First-principles data

- pyrite-type RhTe<sub>2</sub>, neutral Rh vacancy (V<sub>Rh</sub>), 24-atom cell, Te-rich: DFT-PBEsol defect formation energy -0.3 eV
- tetragonal Ti<sub>2</sub>Co<sub>3</sub>Al<sub>3</sub> (space group P-4m2), neutral Ti vacancy (V<sub>Ti</sub>) (next to 8 Al and 4 Co), 32-atom cell, from the pure elements: DFT-PBE defect formation energy 1.2 eV